Crystal	Symmetry	Theory	Computed least direct gap [eV]
marcasite-type RuP2	Pnnm	AM05	0.98